DFT results

We ran HSE06 ΔSCF on r2SCAN+rVV10 geometries on a C atom (bonded to 2 H, C and Al; one of 2 alike) of intact adsorbed AlEt3 on bare (001) surface of monoclinic HfO2 (adsorbed at a surface density of 0.95 × 10¹⁴ per cm²) (remark: its lab check passed, but had no case like this; the surface is metastable, as it has a lower form; at best metastable, as a reacted form is lower) and found that its EB(C 1s) (adsorbate-free surface E_vac = 0, calibrated to one experimental line) is 288.75 eV.

When a C atom (in C4H13N2O3Si; bonded to 3 H and N; one of 4 alike) of the adsorbed product of the step O-SiH(NMe2)2* + O3 → O-Si(NMe2)2(OOOH)* (earlier: SiH(NMe2)3 binds at O-H and loses NMe2 as HNMe2) on α-cristobalite SiO2(101) with 4.9 single silanols per nm² (coverage 0.61 per nm²) is calculated with r2SCAN ΔSCF on r2SCAN+rVV10 geometries (remark: its lab check passed, but had no case like this; the product may have lower forms), the EB(C 1s) (adsorbate-free surface E_vac = 0, calibrated to one experimental line) is 291.17 eV.

When a C atom (in a molecule with no bond to the surface; bonded to H, 2 C and Zr; one of 5 alike) of intact adsorbed ZrCp(NMe2)3 on hydroxylated α-Al2O3(0001) surface with 15.3 bridging OH groups per nm² (adsorbed at a surface density of 0.73 × 10¹⁴ per cm²) is calculated with HSE06 ΔSCF on r2SCAN+rVV10 geometries (remark: its lab check passed, but had no case like this), the EB(C 1s) (adsorbate-free surface E_vac = 0, calibrated to one experimental line) is 288.96 eV.